When Pd6AlBBi in P-6 is calculated with LAK, the N(E) within ~0.2 eV of EF is 0.286 states/eV per atom. When AgLiCl2 in R-3m is calculated with DFT (PBE) (remark: doubtful: it includes the strain energy of another functional's geometry), the ΔEf is -1.12 eV per atom.